DFT results

crystal & system & functional & Cr-O(ligand) coordination bond length [Å] & d(Cr–OH) [Å] & distance from Cr to the nearest coordinated water oxygen [Å] & d_max(Cr–OH2) [Å] \\
\hline
[Cr(H3SiO4)(OH)(H2O)4]+ in aqueous media & octahedral, quartet, ligand bound by 1 O, protonated at O ×3; ligand, in any protonation state: silicate & B3LYP-D4/C-PCM with no outer waters & 1.904 & 1.893 & 2.042 & 2.085 \\